Compound & Method & Remark & Rate constant k$_{hop}$(250 °C) per path, easiest direction [s⁻¹] & Rate constant k$_{hop}$(400 °C) per path, easiest direction [s⁻¹] \\
\hline
single Cu adatom on one layer of pseudomorphic Ir on Ru(0001) & transition-state theory on r2SCAN+rVV10 & not checked against measurements; the added element's arrangement is assumed; only a scale, as the barrier is under 3 kT & 1e+11 & 2e+11 \\